Simulation summary

r2SCAN+rVV10 predicts that MnSn$_{2}$Te$_{4}$ (space group R$\bar{3}$m, #166) has an exfoliation energy of 20.91 meV/Å².